crystal & symmetry & method & result \\
\hline
Ir4 La2 Si3 Ti1 & P-4m2, no. 115 & r²SCAN & density 10.89 g/cm³; cohesive energy 6.58 eV/atom; states at Fermi level 0.47 per eV per atom \\
Ga5 Nd2 O12 Sm1 & I4_1/acd, no. 142 & r²SCAN & density 6.65 g/cm³; energy above competing phases 0 meV/atom \\
Hg1 O6 Pt2 & Pnnm, no. 58 & GGA-PBEsol & density 11.10 g/cm³; states at Fermi level 0.72 per eV per atom \\
Al6 Fe3 Ga2 & P-1, no. 2 & r²SCAN & density 5.11 g/cm³; energy above competing phases 9 meV/atom; cohesive energy 3.94 eV/atom; states at Fermi level 0.27 per eV per atom \\
B2 W3 & Cmmm, no. 65 & GGA-PBEsol & density 16.74 g/cm³; energy above competing phases 24 meV/atom; states at Fermi level 0.40 per eV per atom \\
C2 Y3 & R-3m, no. 166 & r²SCAN & density 4.49 g/cm³; energy above competing phases 17 meV/atom; cohesive energy 5.94 eV/atom; states at Fermi level 0.26 per eV per atom \\
Al2 Ca3 Ge2 O12 Sr1 & R3m, no. 160 & r²SCAN+rVV10 & density 4.77 g/cm³; energy above competing phases 100 meV/atom; cohesive energy 5.66 eV/atom; states at Fermi level 0.39 per eV per atom \\
Be2 Ca1 N2 & I4/mcm, no. 140 & r²SCAN & density 2.73 g/cm³; energy above competing phases -94 meV/atom; cohesive energy 5.12 eV/atom \\
Al2 In4 S9 & P6_3cm, no. 185 & r²SCAN+rVV10 & density 4.22 g/cm³; energy above competing phases 54 meV/atom; cohesive energy 3.93 eV/atom \\
Fe2Se3S & Pm & r²SCAN+rVV10 & density 6.78 g/cm³; energy above competing phases 22 meV/atom; cohesive energy 3.88 eV/atom \\
Cu1 O6 Sr2 Ta1 & C2/m, no. 12 & r²SCAN+U & density 7.02 g/cm³; energy above competing phases 25 meV/atom \\
Hf3 Mo4 S14 & P312, no. 149 & r²SCAN+rVV10 & density 5.19 g/cm³; energy above competing phases 14 meV/atom; cohesive energy 5.48 eV/atom \\